formula  symmetry  case  theory  remark  result
MgPb₄Se₂Te₃  R3m, #160  -  DFT (PBEsol)  -  formation energy -0.3 eV/atom
Au₂Ti  I4/mmm, #139  uniaxial strain ∥ [100]: +2.4%, transverse dimensions constant  r2SCAN meta-GGA  -  lowest zone-center optical phonon frequency (negative if imaginary) 107.3 cm⁻¹
BaCaZn  P4/mmm, #123  -  r2SCAN meta-GGA  -  formation energy -0.1 eV/atom
GeTi  Cmcm, #63  keeping the ZrGe lattice  PBEsol+DMFT  -  max. long-lived d moment (PM state) 0.174 μ_B; maximum short-time (τ = 0) d-shell moment 1.654 μ_B; quasiparticle mass enhancement 1/Z 1.228
PdPtSc₂  P4/mmm, #123  -  optB88-vdW  -  electronic density of states near the Fermi level (within about 0.2 eV) 0.631 states/eV per atom; avg. Fermi velocity vF 6.050 10⁵ m/s
Ga₂Ir₂MgY  P3̄m1, #164  -  r2SCAN meta-GGA  without LO-TO splitting  highest optical phonon frequency at Γ 305 cm⁻¹
Br₆PRb  C2/m, #12  +1.5% isotropic strain within the (001) plane  r2SCAN meta-GGA  without LO-TO splitting  highest optical phonon frequency at Γ 346 cm⁻¹
ordered MgS₀.₅Te₀.₅  R3m, #160  +4.5% isotropic strain within the (0001) plane  DFT (PBEsol)  -  calculated smallest direct gap 1.558 eV